Calculated properties

* an O vacancy with added H near the interface of GeO2 on Ge(001), 0.4 Å into the amorphous GeO2 from interface 1: r2SCAN (remark: one site in one model; the passivant doesn't stay bonded at the defect; not checked against measurements) H binding energy (positive if bound) relative to interstitial H 5.0 Å into amorphous GeO₂, Fermi level at mid-gap of Ge 0.45 eV, E_b,H (positive if bound) w.r.t. interstitial H 5.0 Å into amorphous GeO₂ at E_F = E_C(Ge) 0.55 eV